At the revM06 level, Rb2N3I (P4/mbm) shows a theoretical energy gap of 6.51 eV.
According to LDA, TaAlAg4 (F-43m) has a theoretical energy gap of 0.00 eV.
According to revPBE0, AlNbO4 (I41md) has a theoretical energy gap of 4.48 eV.
At the AM05 level, Ag4Co (I4/m) shows a theoretical energy gap of 0.00 eV.
According to LDA, ordered WS0.75Se1.25 (P3m1) ((0001) biaxial strain, ε = +1.2%) has a theoretical energy gap of 0.31 eV.
According to HSE06, Ta2W3Mo4 (P-3m1) has a theoretical energy gap of 0.00 eV.
According to PBEsol+DMFT, VZn5 (Cmmm) has a theoretical energy gap of 0.00 eV.
According to r²SCAN, Ti2NAs (P63/mmc) (same cell size and shape as Ti2NP) has a theoretical energy gap of 0.00 eV.